crystal & system & theory & remark & result \\
\hline
otherwise H-covered 4H-SiC(11-20) & reaction H2(g) + Cl* → H* + HCl(g) (exchange with a surface group; the two bonds swap partners) at a surface Si atom, a neighbouring C bears H, 1.07 nm² cell & transition-state theory on HSE06-D3(BJ)//r²SCAN+rVV10 & not checked against measurements & log10 of the number of barrier crossings per second per free site from the gas at 1 Torr, 1100 °C -4.1; log10 of the number of barrier crossings per second per free site from the gas at 1 Torr, 1350 °C -2.8; log10 of the number of barrier crossings per second per free site from the gas at 1 Torr, 1600 °C -1.8 \\
tBuOH adsorbed on fluorinated monoclinic HfO2(-111), with 18.3 F per nm² & coverage 0.76 per nm², intact & r²SCAN+rVV10 & the surface is metastable, as it has a lower form; a bond of the surface opens & length of the shortest adsorbate-to-surface O-Hf bond 2.23 angstrom; smallest H-acceptor separation among adsorbate-donated O-H···F hydrogen bonds 1.59 angstrom; largest change in C-O bond length on adsorption 0.080 angstrom; largest change in O-H bond length on adsorption 0.020 angstrom; largest change in carbon-carbon bond length on adsorption -0.010 angstrom \\
amorphous SiO2 with 4.1 OH per nm² & reaction O-[C6H12BO2]* + MoO2Cl2 → O-MoOCl2(O[C6H12BO2])* at a full inhibitor layer of pinacolborane (bound by HBpin + H* → BC6H12O2* + H2; 2.8 per nm²), 1.45 nm² cell, gas at 10 Pa & transition-state theory on r²SCAN+rVV10 & not checked against measurements; an unconfirmed saddle; one patch of a glass that a learned potential made; the reference layer relaxed to a lower form; the slab has a lower form; with estimated vibrations & Arrhenius activation energy for reaction from the adsorbed state (400 °C) 1.05 eV; log10(A / s⁻¹) for the reaction from the adsorbed state at 400 °C 12.4; log10 of the rate constant from the adsorbed state in s⁻¹ at 400 °C 4.5; log10(k_−1/s⁻¹) for the reverse step at 400 °C 7.1; log10 of the forward turnover frequency in s⁻¹ at 400 °C, neglecting the reverse reaction -5.4 \\
tetragonal (P42/nmc) Hf0.5Zr0.5O2 with In on 6.25% of the cation sites and Ta on 6.25% of the cation sites & stress-free, one quasi-random Hf14Zr14In2Ta2O64 cell & r²SCAN+rVV10 & - & Born effective charge Z* of In (average) 3.61 e; Born effective charge Z* of Hf (average) 5.31 e; Born effective charge Z* of Zr (average) 5.39 e; Born effective charge Z* of Ta (average) 6.27 e; Born effective charge Z* of O (average) -2.65 e \\